With PET-MAD-S 1.6 (machine-learned potential), we obtain for MoSiC2 (space group P6_3mc, No. 186) an elastic constant C44 of 72.73 GPa.